Task: estimate the DFT-r2SCAN result for interstitial sodium in ordered Ga0.25Al0.75P (P-43m) (atomically ordered alloy).
Answer: shortest Na–Ga separation, defect charge +1 2.54 Å